DFT results

Crystal, Space group, System, Theory, Remark, Result
HfCoGa, "P-62m, hexagonal", "(10-10) facet, d_slab = 6.0 Å", LDA, -, density of states within about 0.2 eV of the Fermi level 1.006 states/eV per atom
SnPbTe2, P4/nmm, "neutral Te vacancy (next to 5 Pb and 1 Sn), 32-atom cell, from the pure elements", PBEsol, -, formation energy 1.92 eV
AlGa3As4, Pm-3m, -, PET-OMAD-S (machine-learned potential), -, volume 18.5 Å³/atom
Sn3GeSi2, "Imm2, orthorhombic", -, PBE, -, volume 28.6 Å³/atom
CrFeBr6, R3, -, LDA, not the ground state, net magnetic moment 0.99 μB/atom
B2 IrAl, "Pm-3m, cubic", "neutral Al vacancy, 32-site supercell", rev-vdW-DF2, doubtful, density of states within about 0.4 eV of the Fermi level 0.131 states/eV per atom
Sc4AlInN6, Cmmm, "neutral N vacancy (site 1 of 4), 24-atom cell", HSE06, -, calculated widest gap near the Fermi level 0.381 eV; calculated gap between filled and empty levels 0.000 eV
elemental silver, -, "(0001) slab, thickness of about 7 Å, with substitution of the outermost Ag by Au", WC, doubtful, work function 5.20 eV